Calculated properties

r2SCAN with HSE06's shift predicts that amorphous Ga6Ge37As26S31 (at.%) (remark: a learned potential made the glass; this method failed a lab check: Tauc gap, between like materials) has a theoretical Tauc gap of 0.765 eV.

r2SCAN with HSE06's shift gives amorphous Ge60Hf25Ti9Bi6 oxide (remark: a learned potential made the glass) a theoretical Tauc gap of 4.60 eV and a refractive index at 633 nm of 1.910.

r2SCAN with HSE06's shift gives amorphous As49Te40Se11 (at.%) (remark: a learned potential made the glass; this method failed a lab check: Tauc gap, between like materials) a theoretical Tauc gap of 0.714 eV.

r2SCAN with HSE06's shift predicts that amorphous Al0.57Y0.33Zr0.1O0.78N0.52 (remark: a learned potential made the glass) has a theoretical Tauc gap of 3.86 eV and a refractive index at 633 nm of 2.060.

r2SCAN with HSE06's shift gives amorphous HfO2–Y2O3–SiO2 (73.1 mol% HfO2, 19.8 mol% Y2O3, 7.2 mol% SiO2) (remark: a learned potential made the glass) a theoretical Tauc gap of 5.50 eV and a refractive index at 633 nm of 2.026.

r2SCAN with HSE06's shift predicts that amorphous Si73P27 oxide (remark: a learned potential made the glass) has a theoretical Tauc gap of 7.65 eV and a refractive index at 633 nm of 1.489.

r2SCAN with HSE06's shift predicts that amorphous Ta2O5–SiO2–ZrO2–HfO2 (37 mol% Ta2O5, 32.9 mol% SiO2, 16.4 mol% ZrO2, 13.7 mol% HfO2) (remark: a learned potential made the glass) has a theoretical Tauc gap of 4.93 eV and a refractive index at 633 nm of 1.947.

r2SCAN with HSE06's shift predicts that amorphous La2O3–SiO2 (66.7 mol% La2O3, 33.3 mol% SiO2) (remark: a learned potential made the glass) has a theoretical Tauc gap of 5.27 eV and a refractive index at 633 nm of 1.993.

r2SCAN with HSE06's shift gives amorphous SiO2–B2O3–Al2O3 (67.5 mol% SiO2, 23.8 mol% B2O3, 8.6 mol% Al2O3) (remark: a learned potential made the glass) a theoretical Tauc gap of 7.72 eV and a refractive index at 633 nm of 1.484.

r2SCAN with HSE06's shift gives amorphous Ta2O5–Y2O3–HfO2 (38.2 mol% Ta2O5, 24.4 mol% Y2O3, 37.4 mol% HfO2) (remark: a learned potential made the glass) a theoretical Tauc gap of 4.91 eV and a refractive index at 633 nm of 2.085.

r2SCAN with HSE06's shift gives amorphous Si59Sr33Ca8 oxynitride with 49% N (remark: a learned potential made the glass) a theoretical Tauc gap of 4.56 eV and a refractive index at 633 nm of 1.831.

r2SCAN with HSE06's shift gives amorphous Si58Mg22Na12P8 oxide (remark: a learned potential made the glass) a theoretical Tauc gap of 6.20 eV and a refractive index at 633 nm of 1.509.